Q: What does DFT-HSE06 give for the $\mathrm{As_{N}}$–$\mathrm{V_{N}}$ center in wurtzite gallium mononitride in P6$_3$mc (charge 0, spin 1/2, about Cs symmetry, nucleus: Ga with 3 N at 1.95 to 1.97 Å and 1 Ga at 2.61 Å, 3.21 Å from the atom with the most spin) (remark: the isotropic part lacks core polarization)?
A: The smallest-magnitude principal value of the ⁶⁹Ga hyperfine tensor is 435 MHz, the gallium-69 hyperfine parameter along the principal axis of second-strongest coupling is 438 MHz and the largest-magnitude principal value of the ⁶⁹Ga hyperfine tensor is 516 MHz.